formula, symmetry, observed, theory, calculated band gap [eV]
AISe, R3m, "AgInSe2 (chalcopyrite, I-42d): band gap = 1.24 eV", DFT-HSE06, 0.00